crystal & symmetry & case & theory & remark & result \\
\hline
Ba2IrNiO6 & Fm-3m & +3% biaxial strain in the (001) plane & PET-OMat-S (machine-learned potential) & - & E(ε) − E(0) 13.96 meV atom⁻¹; ⟨σ∥⟩ (tension positive) 5.002 GPa \\
ZrTa2CN2 & I4mm & - & PBEsol & - & atomic volume 11 Å³/atom \\
Ga2SiTe & I-42d & [001] axis strained by +2%, remaining dimensions unchanged & r2SCAN & without LO-TO splitting & highest optical phonon frequency at Γ 400 cm⁻¹ \\
SrRh2Ge2 & I4/mmm & - & PBEsol & - & DOS near EF (about ±0.2 eV) 0.316 states/eV per atom; ħω_p (directional average) 4.054 eV; ħω_p,ab 3.501 eV; intraband plasma energy for polarisation parallel to the c axis 4.978 eV; ⟨ρλ⟩ (orientational average) 19.89 10⁻¹⁶ Ω m²; bulk resistivity × MFP, basal plane 23.34 10⁻¹⁶ Ω m² \\
FrKCl2 & R-3m & - & PET-MAD-S 1.6 (machine-learned potential) & - & atomic volume 38 Å³/atom \\
Ca2AlTaO6 & Fm-3m & - & HSE06 & - & electron band mass 0.75 m0 \\
B5N4As & I-4 & - & RS-DDH & - & theoretical energy gap 4.4 eV \\
Ba4SbTe2I & I4/mmm & - & MS1 & - & theoretical energy gap 1.0 eV \\
Y2O2BrI & P4mm & +4.5% shear strain between [110] and [001] & HLE17 & - & theoretical direct band gap 4.668 eV \\
La2Cu2Al5Ga & Amm2 & - & r2SCAN & - & bulk modulus K 87 GPa \\
LiTiNO & P-6m2 & - & rMS-RPBEl & - & atomic volume 10 Å³/atom \\
CaPbSe2 & R-3m & - & HSE12 & - & theoretical energy gap 2.2 eV \\
trigonal AgC2N3 & P3121 & +2.25% shear strain between [0001] and [11-20] & r²SCAN+D4 & - & average ε∞ 3.619; orientationally averaged refractive index in the long-wavelength limit 1.902 \\
Ga2AlB3N2P4 & Cm & +0.75% biaxial strain in the (001) plane & HSE06 & - & maximum distance from Al to its first-shell neighbors 2.261 Å; lattice strain Δd/d0 of the (001) planes -0.480 % \\
Ga7PAs5Sb & R3m & - & r²SCAN-L & - & theoretical energy gap 0.0 eV \\
MgNbAl4 & F-43m & - & PBEsol+SOC & - & DOS near EF (about ±0.2 eV) 0.766 states/eV per atom \\